Computed values

HgCdSSe (R3m) by MACE-MPA-0 (machine-learned potential) => cell volume per atom 28.7 Å³ per atom